Calculated properties

| formula | space group | system | lab value | theory | calculated energy band gap [eV] |
|---|---|---|---|---|---|
| BaSr$_{2}$NiO$_{4}$ | C2/c | - | - | HSE06 | 3.27 |
| CsScSe$_{2}$ | R$\bar{3}$m | - | - | B3LYP | 2.64 |
| Rb$_{4}$PdPtH$_{4}$ | Cmmm | lattice parameters set to Cs$_{4}$PdPtH$_{4}$ values | - | HSE06 | 1.78 |
| alpha-stannous sulfide | Pnma | under biaxial strain of -3.6% in the (010) plane | unstrained SnS (herzenbergite, Pnma): band gap 1.1 eV (indirect) | HSE06 | 1.37 |
| Rb$_{2}$Zn$_{2}$OS$_{2}$ | C2/m | - | - | r²SCAN+rVV10 | 2.76 |
| Sc$_{2}$GaN$_{3}$ | Pmmn | - | - | r²SCAN | 1.19 |
| Cs$_{2}$RbScF$_{6}$ | Fm$\bar{3}$m | lattice parameters set to Cs$_{2}$RbAlF$_{6}$ values | - | HSE06 | 9.44 |
| LiPbTeF | P4/nmm | under an applied pressure of 6 GPa | - | HSE06 | 1.58 |
| Fr2Cu2TiTe4 | C222 | - | - | DD-RSH-CAM | 2.12 |
| ZnCdGa$_{4}$O$_{8}$ | C2/m | [001]–[010] shear strain: +3.6% | - | GW (G0W0 from PBEsol) | 2.52 |
| Sc$_{8}$Zr$_{2}$ZnHg | I4/mmm | - | - | HSEsol | 0.00 |
| TiWTaC$_{3}$ | P3m1 | - | - | HSE06 | 0.00 |
| Hg$_{5}$S$_{3}$SeTe | Imm2 | - | - | HSE06 | 0.00 |
| LaAg2GaS4 | I-4 | - | - | HSE12s | 2.69 |
| MgV$_{2}$Te$_{4}$ | C2/m | - | - | HSE12 | 0.00 |
| Ba$_{2}$AgAuO$_{4}$ | C2/m | [100]–[001] shear strain: +3.38% | - | TASK | 1.12 |